First-principles data

Sc4RuCl6 (Pbam), (230) surface
functional: r2SCAN+rVV10
remark: may be polar
γ_surf: 0.26 J/m^2